Calculated properties

SnSi2O6 in C222, P2 order with 67% unlike pairs; SCAN (remark: doubtful: it includes the strain energy of another functional's geometry); energy relative to the C222 ordering with 67% unlike pairs 17.32 meV per atom